Calculated properties

formula, case, method, remark, activation barrier (from the adsorbed state) [eV], transition-state energy (relative to the separated reactants) [eV], reverse barrier (from the adsorbed products) [eV], "overall barrier (largest rise from any state to a later one, desorption included) [eV]"
α-cristobalite SiO2(101) surface with 4.9 single silanol groups/nm², "reaction O-GaEt2* + NH2 → O-GaEt(CH2CH2)* + NH3 (hydrogen abstraction by a radical; following O-H* + GaEt3 → O-GaEt2* + C2H6; the grafted Ga is bonded to one O and one OH of the surface), 1.63 nm² cell", HSE06-D3(BJ)//r2SCAN+rVV10, not checked against measurements; depends by tenths of an eV on whether the radical is hydrogen-bonded; depends on whether the radical takes a hydrogen bond, 0.21, -0.32, 0.88, 0.67
"Ge(111), with one H on each top Ge atom", "etch step (*Ge)GeHCl2 + HF(g) + H2O(g) → *GeH + GeHCl2F(g) + H2O(g) (HF breaking the last Ge-Ge back bond, with H2O as the proton's relay), 1.25 nm² cell", RPBE//r2SCAN+rVV10, r2SCAN+rVV10 missed its lab check on barriers; a lower path may exist, 1.95, 1.58, 1.55, 1.95